First-principles data

- zincblende GaAs, tungsten interstitial (W_{i}): r²SCAN with HSE06 band edges (remark: a lower state may be missing; spin-orbit coupling matters here, and is left out; less sure for a partly filled d or f shell) (2+/1+) thermodynamic transition level above the valence band edge 0.40 eV, (2+/1+) thermodynamic transition level below the conduction band edge 0.96 eV, (1+/0) thermodynamic transition level above the valence band edge 0.83 eV, (1+/0) thermodynamic transition level below the conduction band edge 0.53 eV
- gas-phase electron-impact dissociative ionization CHFClBr + e⁻ → F⁺ + CHClBr + 2e⁻: B2GP-PLYP-D3(BJ)//ωB97X-D3(BJ) (remark: this method's mean absolute error is over its lab check's limit) reaction threshold energy from thermochemistry at 0 K 21.88 eV
- one Cl atom replacing one Si atom 1.9 Å under the Si-terminated (10-12) face of TaSi2, Cl displaced from the lattice site after relaxation: RPBE on rescaled rev-vdW-DF2 geometries (remark: the same calculation in rev-vdW-DF2 missed its lab check on pure metals; a host atom moved far off its site; metastable, as a structure with a displaced host atom lies lower) substitutional formation energy E_f (μ_Cl from gaseous HCl minus 1/2 H2, μ_Si from bulk solid Si) 2.32 eV, E_seg (vs. equivalent site 4.2 Å deep, negative when this site is preferred) -1.60 eV
- amorphous InGaZnO4 of low density (5.53 g/cm³), O atom (bonded to 2 In and 1 Ga at 1.83 to 2.13 Å), defect-free, quenched sample 2: LAK on r²SCAN geometries (remark: such values missed their lab check; a learned potential made the glass) C_Q(¹⁷O) 3.99 MHz